monoclinic ZrO2, S dopant on an O site (S_O), charge +1, spin 1/2, on the O site with 3 Zr at a mean 2.09 Å, about C1 symmetry, nucleus: Zr with 6 O at 2.07 to 2.20 Å and 1 S at 2.47 Å, 2.47 Å from the atom with the most spin
functional: DFT-HSE06
remark: this charge is never the stable one; the isotropic part lacks core polarization
⁹¹Zr anisotropic hyperfine coupling constant b (A∥ = a + 2b): 0.64 MHz

HfZrO4 in Pc, La-Ta pair (La_Hf–Ta_Hf), polar orthorhombic phase, Hf and Zr in alternate (001) planes, charge +1, spin 1/2, about C1 symmetry, nucleus: Zr with 7 O at 2.01 to 2.33 Å, 2.1 Å from the atom with the most spin
functional: PBEsol on HSE06 geometries
remark: a lower, rearranged state exists; the isotropic part lacks core polarization
⁹¹Zr anisotropic hyperfine coupling constant b (A∥ = a + 2b): 0.70 MHz